Simulation summary

[ωB97M-V//r2SCAN+rVV10] dicobalt hexacarbonyl tert-butylacetylene adsorbed on fluorinated bixbyite Y2O3(111), with 3.1 bridging F per nm², associative (non-dissociative) adsorption at 0.52 nm⁻² (remark: not checked against measurements; a bond of the surface opens): ΔE_ads (negative means binding) = -1.39 eV